DFT results

| formula | space group | functional | energy of mixing from Cd2Zn4S5Te and Cd2Hg4S5Te in the P3 structure [meV/atom] |
|---|---|---|---|
| Hg$_{3}$ZnCd$_{2}$S$_{5}$Te | P1 | GGA-PBEsol | -0.616 |